Computed values

crystal & space group & case & method & calculated bandgap [eV] \\
\hline
YSc4Pd5 & P4/mmm & (101) surface, 9.8 Å film & r2SCAN meta-GGA & 0.00 \\
orthorhombic RbHg2InTe4(010) slab & I222, no. 23 & 8.8 Å slab & r2SCAN meta-GGA & 2.25 \\
trigonal BaGa2Ge2(11-20) slab & P-3m1, no. 164 & 10.8 Å slab & DFT (PBEsol) & 0.00 \\
Sc2RhPd & Immm & - & BEEF-vdW & 0.00 \\
orthorhombic KNaPdSe2(110) slab & Cmc2_1, no. 36 & 7.1 Å slab & HSE06 hybrid DFT & 1.23 \\
orthorhombic In2Ga3As4Sb & Imm2, no. 44 & - & mTASK & 0.71 \\
tetragonal Na2MgSnSe4(100) slab & I-4, no. 82 & 17.2 Å slab & HISS & 2.84 \\
hexagonal Mg3Ni2PdGa3 & P-6, no. 174 & - & HSE06 hybrid DFT & 0.00 \\